DFT results

harmonic transition-state theory on RPBE//rev-vdW-DF2 predicts that Mo(NH)Cl* → Mo(NH)* + Cl* on the Mo/N-terminated β-Mo2N(001) surface (remark: the program warned about an electronic state) has a log10 of the backward rate constant in s⁻¹ (300 °C, per site at unit coverages) of 10.0. rev-vdW-DF2//r²SCAN+rVV10 gives an inhibitor layer of aniline (bound by aniline + OH* → C6H6N* + H2O) on Cu2O(100) slab with 5.6 bridge-bonded OH per nm² (native Cu oxide model) (1.43 nm² periodic slab model) (remark: r2SCAN+rVV10 missed its lab check on layers' densities and losses) a reaction energy per added molecule (from 4.2 to 4.9 per nm²) of 0.31 eV. r²SCAN+rVV10 predicts that the reaction H* + H* → H2(g) (recombinative desorption) at neighbouring atoms of two dimers in one row (Si-H and Si-H) on otherwise clean Si(001)-2×1, with one Ge atom just under the site (2.36 nm² cell) (remark: not checked against measurements; a bare dimer is flat rather than buckled in some state) has a reaction energy (to the separated products) of 1.98 eV and a reaction energy (to the adsorbed products, before desorption) of 2.14 eV. DFT (r2SCAN) predicts that V_OH defect (one H inside an O vacancy) in a-In-Sn-Zn-O with In:Sn:Zn = 3:1:2 (H attached to both In (1.85 Å) and Sn (1.94 Å), 2.50 Å from the closest O, charge state q = 0) (remark: a learned potential made the glass) has a Bader charge of H of -0.37 e. RPBE predicts that interstitial N in Al in Fm-3m (remark: not checked against measurements) has a formation energy relative to that of N's most stable site of 0.00 eV. PBEsol ΔSCF on r²SCAN+rVV10 geometries gives an F atom (bonded to Si; one of 2 alike) of intact adsorbed SiF2 on clean (100) surface of silicon with p(2×2) ordering of buckled dimers (adsorbate coverage of 0.85 per nm²) (remark: its lab check passed, but had no case like this) a core-level F 1s binding energy (from the vacuum level of the adsorbate-free surface, calibrated to one measured line) of 690.91 eV. HSE06 on r²SCAN+rVV10 geometries predicts that monoclinic (P21/c) HfO2 with Sn on 37.5% of the cation sites (stress-free, one quasi-random Hf20Sn12O64 cell) (remark: not checked against measurements; the monoclinic phase is strongly distorted) has a theoretical band gap (counting any defect levels) of 4.90 eV. PBE0-D3(BJ)/SMD//B3LYP-D4 gives the aqueous cleavage of the Si-O bond of Si(C2H5)(OH)2-OSiH3 (a cluster model of a low-k film or a silane's monolayer) by OH⁻ (3 additional explicit water molecules, 1 M etchant, associative mechanism) (remark: this method missed its lab check) a Gibbs energy barrier at 25 °C (largest rise from the reactants or any minimum reached first) of 73.4 kJ/mol and a log10 of the Eyring rate per bond in s⁻¹ (25 °C, 1 mol/L of etchant) of -0.1.